With HSE06, we obtain for MgAg2SnS4 in P-42m a lowest optical-branch frequency at the BZ center (negative for an imaginary mode) of 35.00 cm^-1.